orthorhombic Pt2 Sc1 Si1(100) surface (Cmcm), top layer Pt2 Sc1 Si1, then Pt2 Sc1 Si1 | r²SCAN | isotropic surface stress f (tensile positive) 1.9 N/m
tetragonal Ir1 Ti1(101) surface (P4/mmm), top layer Ir1 Ti1, then Ir1 Ti1 | r²SCAN | isotropic surface stress f (tensile positive) 3.3 N/m
orthorhombic In4 La1 Ni1(010) surface (Cmcm), top layer half a plane of In, then In | r²SCAN | isotropic surface stress f (tensile positive) 0.8 N/m
orthorhombic N2 Ni1 Zr4(100) surface (Cmcm), top layer N2 Ni1 Zr4, then N2 Ni1 Zr4 | r²SCAN | isotropic surface stress f (tensile positive) 2.5 N/m
Sc5Zr4N10 (C2/m), (010) surface, ending in Sc5Zr4N10 over Sc5Zr4N10 | r²SCAN | isotropic surface stress f (tensile positive) 2.9 N/m
orthorhombic Cd1 Sb1 Tl1(001) surface (Pnma), top layer Tl, then CdSb | r2SCAN+rVV10 | isotropic surface stress f (tensile positive) 1.0 N/m
full-Heusler Cu2MnSn(100) surface, top layer half a plane of Cu, then MnSn | r²SCAN | isotropic surface stress f (tensile positive) 1.4 N/m
tetragonal Ir1 La1 P1 Si1(113) surface (P4/nmm), top layer P (out of LaP), then La (out of LaP) and Si | r²SCAN | isotropic surface stress f (tensile positive) 0.0 N/m